First-principles data

With DFT (LDA), we obtain for monoclinic Ga₂Li₂SiS₆ (Cc, No. 9) (remark: doubtful: it includes the strain energy of another functional's geometry) a heat of formation of -1.00 eV/atom.
Calculations on orthorhombic CoTaTe₅ (Cmcm, No. 63) with hybrid DFT (HSE06) (remark: doubtful) yield a D(E) averaged from about 0.4 eV below to about 0.4 eV above E_F of 0.333 states/eV per atom.